Simulation summary

With PBEsol on r²SCAN+rVV10 geometries, we obtain for a t-HfO2 (112) slab in vacuum (P42/nmc, 8 cation layers) (indexed on a 3.6 × 3.6 × 5.2 Å cell, with 4 H2O taken up on each face per 36 Å² cell) (remark: the same calculation in r2SCAN+rVV10 missed its lab check; the bare film is only metastable; it may have no barrier to the lower form; only metastable) a binding energy per adsorbed H2O relative to the pristine film (negative for favorable binding) of -1.353 eV.